{"compound": "(11-20)-oriented rhombohedral GeC surface", "space_group": "R-3m, rhombohedral", "system": "8.1 Å film", "method": "PBE", "mean nearest-neighbour (NN) spacing [Å]": 1.732, "vertical distance between the film's topmost and bottommost nuclei [Å]": 6.954, "minimum distance between any two atoms [Å]": 1.332}
{"compound": "CaCrO4", "space_group": "I41/amd", "system": "(110) surface, 10.4 Å film", "method": "PBE", "remark": "doubtful", "mean nearest-neighbour (NN) spacing [Å]": 1.772, "vertical distance between the film's topmost and bottommost nuclei [Å]": 9.719, "minimum distance between any two atoms [Å]": 1.639}